{"formula": "the gas-phase reaction Ti(CH2tBu)Cl3 → TiCl3 + CH2tBu", "xc": "a collision-limit estimate on ωB97M(2)//PBE0-D3(BJ)", "remark": "not checked against measurements", "log10 of an upper bound on the high-pressure rate constant in s⁻¹ (200 °C)": -4.2, "log10 of an upper bound on the high-pressure rate constant in s⁻¹ (300 °C)": 0.0, "log10 of an upper bound on the high-pressure rate constant in s⁻¹ (400 °C)": 2.9}
{"formula": "gas-phase reaction CrO2(OiPr)2 → CrO2(OiPr) + OiPr", "xc": "a collision-limit estimate on CCSD(T)//PBE0-D3(BJ)", "remark": "not checked against measurements", "log10 of an upper bound on the high-pressure rate constant in s⁻¹ (200 °C)": -14.6, "log10 of an upper bound on the high-pressure rate constant in s⁻¹ (300 °C)": -8.4, "log10 of an upper bound on the high-pressure rate constant in s⁻¹ (400 °C)": -4.0}
{"formula": "gas-phase reaction Al(iBu)3 → Al(iBu)2 + iBu", "xc": "a collision-limit estimate on r2SCAN-D4//PBE0-D3(BJ)", "remark": "not checked against measurements", "log10 of an upper bound on the high-pressure rate constant in s⁻¹ (200 °C)": -11.9, "log10 of an upper bound on the high-pressure rate constant in s⁻¹ (300 °C)": -6.0, "log10 of an upper bound on the high-pressure rate constant in s⁻¹ (400 °C)": -1.9}
{"formula": "gas-phase reaction P(NEt2)3 → P(NEt2)2 + NEt2", "xc": "a collision-limit estimate on ωB97M(2)//PBE0-D3(BJ)", "remark": "not checked against measurements", "log10 of an upper bound on the high-pressure rate constant in s⁻¹ (200 °C)": -9.8, "log10 of an upper bound on the high-pressure rate constant in s⁻¹ (300 °C)": -4.4, "log10 of an upper bound on the high-pressure rate constant in s⁻¹ (400 °C)": -0.6}
{"formula": "gas-phase reaction SiH3(NSi2H6) → SiH2(NSi2H6) + H", "case": "NSi2H6: disilylamido", "xc": "a collision-limit estimate on ωB97M(2)//PBE0-D3(BJ)", "remark": "not checked against measurements", "log10 of an upper bound on the high-pressure rate constant in s⁻¹ (200 °C)": -24.9, "log10 of an upper bound on the high-pressure rate constant in s⁻¹ (300 °C)": -17.4, "log10 of an upper bound on the high-pressure rate constant in s⁻¹ (400 °C)": -12.2}
{"formula": "gas-phase reaction [AlHCl2]2 → 2 AlHCl2", "xc": "a collision-limit estimate on PBE0-D3(BJ)", "remark": "not checked against measurements", "log10 of an upper bound on the high-pressure rate constant in s⁻¹ (200 °C)": 4.3, "log10 of an upper bound on the high-pressure rate constant in s⁻¹ (300 °C)": 6.8, "log10 of an upper bound on the high-pressure rate constant in s⁻¹ (400 °C)": 8.5}
{"formula": "gas-phase reaction GaEt3(thf) → GaEt3 + THF", "case": "thf: tetrahydrofuran", "xc": "a collision-limit estimate on r2SCAN-D4//PBE0-D3(BJ)", "remark": "not checked against measurements", "log10 of an upper bound on the high-pressure rate constant in s⁻¹ (200 °C)": 12.0}
{"formula": "gas-phase reaction ZrCl4(NCMe) → ZrCl4 + MeCN", "case": "NCMe: acetonitrile", "xc": "a collision-limit estimate on ωB97M(2)//PBE0-D3(BJ)", "remark": "not checked against measurements", "log10 of an upper bound on the high-pressure rate constant in s⁻¹ (200 °C)": 9.5, "log10 of an upper bound on the high-pressure rate constant in s⁻¹ (300 °C)": 10.8, "log10 of an upper bound on the high-pressure rate constant in s⁻¹ (400 °C)": 11.7}
{"formula": "the gas-phase reaction [Sn(OtBu)2]2 → 2 Sn(OtBu)2", "xc": "a collision-limit estimate on ωB97M-V//PBE0-D3(BJ)", "remark": "not checked against measurements", "log10 of an upper bound on the high-pressure rate constant in s⁻¹ (200 °C)": 1.4, "log10 of an upper bound on the high-pressure rate constant in s⁻¹ (300 °C)": 4.8, "log10 of an upper bound on the high-pressure rate constant in s⁻¹ (400 °C)": 7.2}
{"formula": "the gas-phase reaction V(NMe2)4 → V(NMe2)3 + NMe2", "xc": "a collision-limit estimate on ωB97M-V//PBE0-D3(BJ)", "remark": "not checked against measurements", "log10 of an upper bound on the high-pressure rate constant in s⁻¹ (200 °C)": -10.1, "log10 of an upper bound on the high-pressure rate constant in s⁻¹ (300 °C)": -4.8, "log10 of an upper bound on the high-pressure rate constant in s⁻¹ (400 °C)": -1.0}
{"formula": "the gas-phase reaction [ZnH(OH)]2 → 2 ZnH(OH)", "xc": "a collision-limit estimate on ωB97M-V//PBE0-D3(BJ)", "remark": "not checked against measurements", "log10 of an upper bound on the high-pressure rate constant in s⁻¹ (200 °C)": 0.8, "log10 of an upper bound on the high-pressure rate constant in s⁻¹ (300 °C)": 3.7, "log10 of an upper bound on the high-pressure rate constant in s⁻¹ (400 °C)": 5.7}
{"formula": "gas-phase reaction [LuI3]2 → 2 LuI3", "xc": "a collision-limit estimate on r2SCAN-D4//PBE0-D3(BJ)", "remark": "not checked against measurements", "log10 of an upper bound on the high-pressure rate constant in s⁻¹ (200 °C)": -3.2, "log10 of an upper bound on the high-pressure rate constant in s⁻¹ (300 °C)": 0.7, "log10 of an upper bound on the high-pressure rate constant in s⁻¹ (400 °C)": 3.5}